{"compound": "Hf₄NbC₂N₃", "space_group": "I4mm", "method": "PBEsol", "bulk modulus K [GPa]": 279}
{"compound": "(100)-oriented Pd₃Au₃Cu₂ surface", "space_group": "Immm", "system": "7.8 Å film", "method": "vdW-DF3-opt2", "WF [eV]": 5.37}
{"compound": "In₂AsSb", "space_group": "P1", "system": "Sn at the Sb position (Sn_Sb) (site 1 of 2), 1 in 8", "method": "r²SCAN+SOC", "remark": "doubtful: it includes the strain energy of another functional's geometry", "substitution energy [eV]": 1.03}
{"compound": "Ta2Rh2In", "system": "(001) film, about 8 Å thick (on the ordered crystal's own axes)", "method": "rVV10", "DOS within ~0.2 eV of EF [states/eV per atom]": 1.245}
{"compound": "(110)-oriented HfNb₂CN₂ surface", "space_group": "I4mm", "system": "6.7 Å film", "method": "HISS", "remark": "doubtful: it includes the strain energy of another functional's geometry", "γ_surf [J m⁻²]": 1.67}
{"compound": "(110)-oriented Zr₄Ag surface", "space_group": "I4/m", "system": "5.0 Å film", "method": "r²SCAN", "⟨dNN⟩ [Å]": 2.816, "distance between the top and bottom atomic planes of the slab [Å]": 3.307, "minimum atomic pair distance r_min [Å]": 2.800}
{"compound": "Zr5TiNbBi", "space_group": "Amm2", "method": "PET-OMat-S (machine-learned potential)", "remark": "doubtful: it relaxed to a cell whose proportions differ from the given one's by over 8%", "V/N [Å³/atom]": 22.0}
{"compound": "Pt7Ag4", "space_group": "C2/m", "system": "(001) surface, 13.4 Å film", "method": "PET-OMAD-S (machine-learned potential)", "γ_surf [J m⁻²]": 1.67}
{"compound": "RbHgF₂Br", "space_group": "P2₁/m", "method": "GW (G₀W₀@r²SCAN)", "calculated VBM–CBM gap [eV]": 5.12}
{"compound": "(110)-oriented zincblende aluminium arsenide surface", "space_group": "F4̄3m", "system": "6.0 Å film", "observed": "bulk AlAs (F-43m): smallest direct gap = 3.02 eV (298 K, at zone centre)", "method": "PBE0@PBE", "calculated lowest direct band-gap energy E_dir [eV]": 1.909}
{"compound": "(001)-oriented LaAlGe₂ surface", "space_group": "Cmcm", "system": "11.8 Å film", "method": "r²SCAN", "DOS within ~0.2 eV of EF [states/eV per atom]": 0.401}
{"compound": "Au₁₄CuGe", "space_group": "Amm2", "system": "neutral Au monovacancy (V_Au) (site 3 of 7), 32-atom cell", "method": "r²SCAN+D3(BJ)", "DOS within ~0.4 eV of EF [states/eV per atom]": 0.292}